First-principles data

Crystal; Symmetry; Case; Functional; Total magnetic moment per atom [μB per atom]
Hf2CrN; R-3m, rhombohedral; -; optB86b-vdW+SOC; 0.6
Mg3VO4; P2/c; -; r²SCAN+SOC; 0.0
MgZrFe4; F-43m, cubic; -; LDA; 1.0
TiVS2Te2; P-6m2; on the lattice of TiMoS2Te2; vdW-DF-C09; 0.1